First-principles data

| Formula | Space group | Case | Functional | Remark | Result |
|---|---|---|---|---|---|
| monoclinic Co₂Ir₂Ni | Cm, #8 | - | PBEsol | - | mixing energy relative to Ir₄Ni and Co₄Ni in the I4/m structure 13.25 meV/atom; νH 0.270; longitudinal wave velocity of the polycrystalline aggregate 5.557 km s⁻¹; shear sound speed (polycrystalline) 3.120 km s⁻¹; Debye temperature from elastic constants 453.5 K |
| rhombohedral IrNaTe₂ | R3m, #160 | - | PET-MAD-S 1.6 (machine-learned potential) | - | volume 25.6 Å3/atom |
| Heusler Co₂FeGa | - | (001)-plane biaxial strain: +0.8% | HSE03 | without LO-TO splitting | highest phonon wavenumber at q = 0 (without LO–TO splitting) 256 1/cm |
| Sc2Co5NiB4 | Cmmm | - | r2SCAN+rVV10 | - | formation enthalpy -0.50 eV/atom |